Computed values

carbon incorporated interstitially at the asymmetric Σ75 (3 $\bar{4}$ 0)/(2 $\bar{1}$1 10) interface between CsCl-type RuAl grains misoriented by 52.2° (site ranked 3 of 125 from the most stable by a learned potential, 0.75 solute atoms per nm²) was studied in DFT-r2SCAN (remark: not checked against measurements), where its segregation energy from its most stable site in bulk RuAl (negative if bound) equals -1.48 eV.